{"formula": "Cd3Mg2Se4Te", "sg": "Cm", "xc": "PET-OMat-S (machine-learned potential)", "compression modulus [GPa]": 42}
{"formula": "ordered Sn₀.₂₅Ge₀.₇₅Br₂", "sg": "P6̄m2, No. 187", "xc": "HSE06@PBE", "calculated E_gap [eV]": 2.34}